Computed values

PBEsol gives GaAl2PSb2 (Cm) a ⟨dNN⟩ (P site, 4-fold coordination) of 2.403 Å.